First-principles data

Cd4SSe2Te in P4/mmm, at 3 GPa / HSE / calculated VBM–CBM gap 0.00 eV
Sc2Te in P63mc / WC / calculated VBM–CBM gap 0.00 eV
C6H6N2O2Te in P-1, (001)-plane biaxial strain: +2%, cell clamped out of plane / HSE06+D3(BJ) / calculated VBM–CBM gap 3.04 eV
alpha-Y2Si2O7 in P-1 / B3PW91 / calculated VBM–CBM gap 6.85 eV
NaBrF in I4/mmm, on the lattice of NaClF / r2SCAN-L / calculated VBM–CBM gap 0.78 eV
Cd3HgS2Se2 in R3m, +1.6% biaxial strain in the (11-20) plane / GGA-PBEsol (remark: doubtful: the gap is so narrow that the bands may be crossed or inverted) / calculated VBM–CBM gap 0.04 eV
Ba2SrScTi2O9 in P-3m1 / r²SCAN / calculated VBM–CBM gap 0.00 eV
β-SnS in Cmcm, +2% biaxial strain in the (010) plane, other dimensions held / evGW@r2SCAN / calculated VBM–CBM gap 1.28 eV [experiment: unstrained SnS (orthorhombic distorted rocksalt): band gap = 1.1 eV]
Hf2Sn3S10 in P-3m1 / M08-SO / calculated VBM–CBM gap 4.06 eV
Ba2Si3O8 in C2/m / GGA-PBEsol / calculated VBM–CBM gap 3.45 eV
Mg2Cd5S5Se2 in Cm / HSE / calculated VBM–CBM gap 2.24 eV
NpGe3 in P4/mmm / r²SCAN / calculated VBM–CBM gap 0.00 eV
Sb3AsBi12 in R3m / rMS-RPBEl / calculated VBM–CBM gap 0.00 eV
NbMo5Ir2 in P-4m2 / HSE / calculated VBM–CBM gap 0.00 eV
MgCd3Se4 in C2/m, [100] axis strained by +3%, remaining dimensions unchanged / vdW-DF / calculated VBM–CBM gap 0.00 eV
Hf4AuGeC2 in P-6m2, ε_biax = -3% in the (0001) plane / r²SCAN / calculated VBM–CBM gap 0.00 eV